* Co impurity at the (11-22) symmetric tilt boundary with [1-100] tilt axis in hexagonal close-packed Ru, one impurity atom per 0.95 nm²: r²SCAN (remark: not checked against measurements; the host has moments that may be an artifact) surface segregation energy from a substitutional site in bulk Ru, solute at its most stable site on either fracture surface (negative if bound) -0.69 eV
* CuAu-I ordered In0.5Ga0.5As, Ti at the Ga position, In and Ga in alternate (001) planes (the real alloy is mostly random), charge +1, atom: Ga with 4 As at 2.46 to 2.51 Å, 4.2 Å from the defect: PBEsol ΔSCF on r2SCAN geometries (remark: such values missed their lab check, which had only other elements; one k-point can split like atoms by about 0.3 eV) Ga 2p core-level shift (CLS) referenced to the ideal bulk crystal 0.19 eV
* amorphous phase of In-Ga-Zn-O with 2:1:1 cation stoichiometry, metal atom (of those within 4 Å) whose 1s level changes most at interstitial H (charge +1): HSE06 ΔSCF on r2SCAN geometries (remark: not checked against measurements; a learned potential made the glass; without the cell's charged background, about 0.2 eV higher per unit of positive charge) Ga 2p core-level shift (CLS) averaged over 4 Ga sites and referenced to the mean Ga binding energy in the defect-free film 0.28 eV, lowest shift in Ga 2p core-electron binding energy (ΔCEBE) among 4 gallium sites, measured from the gallium mean in the defect-free film 0.08 eV, highest gallium 2p binding-energy shift among the 4 sites occupied by gallium, with that element's mean in the defect-free film taken as zero 0.56 eV
* gas-phase dissociative electron attachment e⁻ + AsH2(NMe2) → AsH(NMe2)⁻ + H: ωB97M-V//ωB97X-D3(BJ) (remark: not checked against measurements) reaction threshold energy from thermochemistry at 0 K 1.91 eV